Computed values

DFT (PBEsol) predicts that MgCo6Ge2Si4 [P6/mmm, hexagonal] has a magnetization M of 0.00 Bohr magnetons per atom. DFT (r2SCAN) gives LiZn2Ge [F-43m, cubic] a magnetization M of 0.00 Bohr magnetons per atom. r2SCAN+rVV10 gives InGaHf3N3SeBr [P-3, trigonal] a magnetization M of 0.00 Bohr magnetons per atom. r2SCAN+rVV10 predicts that KInTe2 [P3m1, trigonal] has a magnetization M of 0.00 Bohr magnetons per atom. r2SCAN+rVV10 predicts that SiTeS [P21/c] has a magnetization M of 0.00 Bohr magnetons per atom. DFT (r2SCAN) gives Ag2AuIrS4 [Pbam] a magnetization M of 0.00 Bohr magnetons per atom. HSE06+D3 predicts that HgInAlTe4 [I-4, tetragonal] has a magnetization M of 0.00 Bohr magnetons per atom. DFT (r2SCAN) gives epsilon-Cu3Sn [Pmmn] a magnetization M of 0.00 Bohr magnetons per atom.